First-principles data

With vdW-DF2, we obtain for monoclinic RhCa2F8(001) surface [C2/m] (film thickness 8.5 Å) a net magnetic moment of 0.1 μB/atom.

With DFT-HSE06, we obtain for monoclinic Al2Ni3Co2(001) surface [C2/m] (film thickness 11.2 Å) (remark: doubtful: the run may have ended in a false, metastable or unconverged electronic or spin state) a net magnetic moment of 0.7 μB/atom.